Simulation summary

* RhAl thermal ALD on Al/Rh-terminated RhAl(110) using Rh(CH2CHCH2)(CO)2 followed by AlH3(N(CH3)3), doses: 10 Pa for 2 s then 100 Pa for 10 s, with 5 s purges: a mean-field microkinetic model on r²SCAN+rVV10//rev-vdW-DF2 (worse than guessing on published processes) (remark: this model missed its lab check; the model has no sink for the precursor's carbon, so any that stays limits growth; no growth of RhAl, with solid C favoured; that may be false, as this functional puts deposition too far uphill; not yet steady) net Al atom uptake per ALD cycle at 100 °C 0.034 atoms/nm², net Rh atom uptake per ALD cycle at 100 °C 0.00 atoms/nm²
* thermal ALD of RuAl on Al-terminated RuAl(100) from Ru(Me-amd)2(CO)2, then Al(C2H5)3, doses: 10 Pa for 2 s then 100 Pa for 10 s, with 5 s purges, Me-amd: N,N'-dimethylacetamidinate: a mean-field microkinetic model on rev-vdW-DF2 (worse than guessing on published processes) (remark: this model missed its lab check; depends on steps whose barriers are unknown; growth from the precursor alone may be false; the precursor already loosens a ligand as it lands; the model has no sink for the precursor's carbon, so any that stays limits growth; the cycles deposit an excess of the co-reactant's metal, with solid Al2O3 favoured; the co-reactant alone keeps depositing its own metal) net Al atom uptake per ALD cycle at 200 °C 7.5 atoms/nm², net Ru atom uptake per ALD cycle at 200 °C 0.00 atoms/nm², net Al atom uptake per ALD cycle at 300 °C 130 atoms/nm², net Ru atom uptake per ALD cycle at 300 °C 0.00 atoms/nm²
* thermal ALD of Al3Sc on Al/Sc-terminated Al3Sc(111) from ScCp3, then Al(CH3)2Cl, then H2, doses: 10 Pa for 2 s then 100 Pa for 10 s then 100 Pa for 10 s, with 5 s purges: a mean-field microkinetic model on r²SCAN+rVV10//rev-vdW-DF2 (worse than guessing on published processes) (remark: this model missed its lab check; the precursor already loosens a ligand as it lands; the model has no sink for the precursor's carbon, so any that stays limits growth; saturation is unsure, as dense layers rebuild the surface; the cycles deposit an excess of the co-reactant's metal, with solid C favoured; the co-reactant alone keeps depositing its own metal) net Al atom uptake per ALD cycle at 300 °C 2.3 atoms/nm², net Sc atom uptake per ALD cycle at 300 °C 0.00 atoms/nm², net Al atom uptake per ALD cycle at 400 °C 150 atoms/nm², net Sc atom uptake per ALD cycle at 400 °C 0.13 atoms/nm²
* thermal atomic layer deposition of IrAl from IrF6 followed by Al(C2H5)3 on the mixed Al/Ir-terminated IrAl(110) surface, doses: 10 Pa for 2 s then 100 Pa for 10 s, with 5 s purges: a mean-field microkinetic model on optB88-vdW//rev-vdW-DF2 (worse than guessing on published processes) (remark: this model missed its lab check; saturation is unsure, as dense layers rebuild the surface; no growth of IrAl, with solid C favoured; that may be false, as this functional puts deposition too far uphill; not yet steady; the outcome rests on a by-product's vapour pressure, which is very unsure; deposition starts late, within 200 more cycles) net Al atom uptake per ALD cycle at 400 °C -0.091 atoms/nm², net Ir atom uptake per ALD cycle at 400 °C 0.00 atoms/nm²
* thermal ALD of TiAl on Al-terminated γ-TiAl(110) from TiBr4, then AlCl3, then H2, doses: 10 Pa for 2 s then 100 Pa for 10 s then 100 Pa for 10 s, with 5 s purges: a mean-field microkinetic model on r²SCAN+rVV10//rev-vdW-DF2 (worse than guessing on published processes) (remark: this model missed its lab check; saturation is unsure, as dense layers rebuild the surface; the slab's lower magnetic state isn't used; no growth of TiAl; that may be false, as this functional puts deposition too far uphill; not yet steady; the outcome rests on a by-product's vapour pressure, which is very unsure) net Al atom uptake per ALD cycle at 200 °C -0.018 atoms/nm², net Ti atom uptake per ALD cycle at 200 °C -0.018 atoms/nm²
* thermal NiAl ALD (substrate: Al/Ni-terminated NiAl(110), first pulse: Ni(CO)4, second pulse: Al(CH3CH(CH2)CH3)3), doses: 10 Pa for 2 s then 100 Pa for 10 s, with 5 s purges: a mean-field microkinetic model on r²SCAN+rVV10//rev-vdW-DF2 (worse than guessing on published processes) (remark: this model missed its lab check; growth from the precursor alone may be false; the model has no sink for the precursor's carbon, so any that stays limits growth; unlimited, CVD-like growth from an endless supply of gas, off the film's composition, with solid C favoured; not yet steady; may be a numerical spike) net Al atom uptake per ALD cycle at 100 °C 0.00 atoms/nm², net Ni atom uptake per ALD cycle at 100 °C 0.76 atoms/nm²
* thermal ALD, film: Al3Ta, starting surface: Al3Ta(110), Al-terminated, pulse sequence: Ta(CH3O)5, Al(CH3)3, H2, doses: 10 Pa for 2 s then 100 Pa for 10 s then 100 Pa for 10 s, with 5 s purges: a mean-field microkinetic model on optB88-vdW//rev-vdW-DF2 (worse than guessing on published processes) (remark: this model missed its lab check; the model has no sink for the precursor's carbon, so any that stays limits growth; saturation is unsure, as dense layers rebuild the surface; no growth of Al3Ta, with solid C favoured; that may be false, as this functional puts deposition too far uphill; not yet steady) net Al atom uptake per ALD cycle at 300 °C 0.00 atoms/nm², net Ta atom uptake per ALD cycle at 300 °C 0.00 atoms/nm²
* thermal atomic layer deposition of CoAl from sequential pulses of cyclopentadienylcobalt dicarbonyl and AlH(CH3)2 on the Al/Co-terminated CoAl(110) surface, doses: 10 Pa for 2 s then 100 Pa for 10 s, with 5 s purges: a mean-field microkinetic model on rev-vdW-DF2 (worse than guessing on published processes) (remark: this model missed its lab check; the model has no sink for the precursor's carbon, so any that stays limits growth; no growth of CoAl, with solid C favoured; that may be false, as this functional puts deposition too far uphill; not yet steady) net Al atom uptake per ALD cycle at 200 °C 0.015 atoms/nm², net Co atom uptake per ALD cycle at 200 °C 0.00 atoms/nm², net Al atom uptake per ALD cycle at 300 °C 0.017 atoms/nm², net Co atom uptake per ALD cycle at 300 °C 0.00 atoms/nm², net Al atom uptake per ALD cycle at 400 °C 0.035 atoms/nm², net Co atom uptake per ALD cycle at 400 °C 0.00 atoms/nm²
* thermal ALD of CuAl2 on Al-terminated θ-CuAl2(001) from [Cu(iPr-amd)]2, then Al(N(CH3)2)3, then H2, doses: 10 Pa for 2 s then 100 Pa for 10 s then 100 Pa for 10 s, with 5 s purges, iPr-amd: N,N'-diisopropylacetamidinate: a mean-field microkinetic model on optB88-vdW//rev-vdW-DF2 (worse than guessing on published processes) (remark: this model missed its lab check; the precursor already loosens a ligand as it lands; the model has no sink for the precursor's carbon, so any that stays limits growth; saturation is unsure, as dense layers rebuild the surface; self-limited growth, off the film's composition, with solid AlN favoured; not yet steady) net Al atom uptake per ALD cycle at 400 °C 0.00 atoms/nm², net Cu atom uptake per ALD cycle at 400 °C 0.29 atoms/nm²
* thermal ALD of Al3Ti on Al-terminated Al3Ti(110) from Ti(CH3)2Cp2, then Al(CH3)3, doses: 10 Pa for 2 s then 100 Pa for 10 s, with 5 s purges: a mean-field microkinetic model on RPBE//rev-vdW-DF2 (worse than guessing on published processes) (remark: this model missed its lab check; the model has no sink for the precursor's carbon, so any that stays limits growth; saturation is unsure, as dense layers rebuild the surface; the cycles deposit an excess of the co-reactant's metal, with solid C favoured; the co-reactant alone keeps depositing its own metal) net Al atom uptake per ALD cycle at 400 °C 20 atoms/nm², net Ti atom uptake per ALD cycle at 400 °C 0.00 atoms/nm²